formula, case, functional, remark, mean abs(C_Q) for ²H over 8 sites [MHz], "²H quadrupole coupling e²qQ/h (C_Q), smallest magnitude among 8 sites [MHz]", largest absolute ²H quadrupole coupling constant C_Q among 8 sites [MHz], variability (1 SD) in the magnitude of the ²H QCC (C_Q) across 8 sites [MHz]
low-density a-InGaZnO4 (ρ = 4.75 g/cm³), hydroxyl's H at an O vacancy holding two H (charge +2), r2SCAN, "such values missed their lab check, which had only other elements; a learned potential made the glass; some sites include a lasting rearrangement of the glass", 0.276, 0.186, 0.306, 0.040